DFT results

C7H8CuN4S2 (P-1) / r²SCAN+rVV10 / V_zz(Cu): -4.93 ×10²¹ V/m² / Cu quadrupolar asymmetry parameter η_Q: 0.94 / modulus of the copper nuclear quadrupole coupling e²Qq/h: 26.2 MHz / highest ν_NQR(Cu): 14.9 MHz